Compound; Space group; Functional; Result
Fr5AgSb2; R-3m; r2SCAN+rVV10; "Ag 4d PDOS per atom integrated over occupied states 9.9; occupied Ag 4d band center relative to the valence band maximum -4.14 eV; Sb 5s PDOS per atom integrated over occupied states 1.8; occupied Sb 5s band center relative to the valence band maximum -7.83 eV; Sb 5p PDOS per atom integrated over occupied states 4.6; occupied Sb 5p band center relative to the valence band maximum -0.77 eV"
Zr2NiP; Amm2; r²SCAN; "wavelength at the reflectance minimum 700 nm; reflectivity at the dip 49 %"
Sc5Si2Sb2; Cmce; r²SCAN; density of states at the Fermi energy including spin-orbit interaction 0.72 per eV per atom
SeO2 (selenium dioxide); P41212; r²SCAN; "Se 4p PDOS per atom integrated over occupied states 2.1; occupied Se 4p band center relative to the valence band maximum -4.99 eV; O 2p PDOS per atom integrated over occupied states 4.7; occupied O 2p band center relative to the valence band maximum -2.86 eV"